First-principles data

Calculations on Ni on Ga's site in Ga2AlN3 [Imm2] with r2SCAN with HSE06 band edges yield a zero phonon line (hole capture at charge -1) of 2.31 eV, a relaxation energy (hole capture at charge -1) of 0.43 eV, a mean phonon energy (hole capture at charge -1) of 72 meV, a lower bound on the Huang Rhys factor (hole capture at charge -1) of 6.0, a classical barrier to nonradiative capture (hole capture at charge -1) of 2.04 eV and an emission peak if radiative (hole capture at charge -1) of 1.88 eV.
Calculations on interstitial O (Oᵢ) in Bi₁₀Mo₃O₂₄ [C2] with r2SCAN with HSE06 band edges (remark: further charges may be stable) yield a transition level above valence band (0/-2) of 1.06 eV and a transition level below conduction band (0/-2) of 2.76 eV.
Calculations on the (001) facet of Cu₂InGaSe₄ [I-42m] (terminated by a half-occupied layer of Cu over 2 Se) with DFT (r2SCAN) yield an outer atoms move out from slab middle (Cu) of -1.15 Å.
With hybrid DFT (HSE06), we obtain for MoNF₃ [P-1] a computed layer band gap of 3.76 eV.
Calculations on Er on Sr's site in Sr2ZnP2 [Ibam] with r2SCAN+rVV10 with HSE06 band edges (remark: 4f levels left out) yield a transition level above valence band (+1/0) of 1.37 eV and a transition level below conduction band (+1/0) of 0.03 eV.
Calculations on a Fe atom occupying a Mg lattice site (Fe_Mg) in zinc-blende MgTe with hybrid DFT (HSE06) yield a transition level above valence band (+1/0) of 0.35 eV, a transition level below conduction band (+1/0) of 2.98 eV, a transition level above valence band (0/-1) of 2.79 eV and a transition level below conduction band (0/-1) of 0.54 eV.
Calculations on Ba₈PdPt₃ [R-3m] with r2SCAN+rVV10 yield a layer thickness between outermost nuclei of 3.31 Å, a layer strain when freed of 0.0 %, a layer spacing in the crystal of 7.41 Å and a shortest contact between layers of 4.82 Å.
With r2SCAN with HSE06 band edges, we obtain for a Be atom occupying an Al lattice site (Be_Al) in MgAl₂O₄ [Cmcm] (remark: further charges may be stable) a transition level above valence band (0/-1) of 1.88 eV and a transition level below conduction band (0/-1) of 5.24 eV.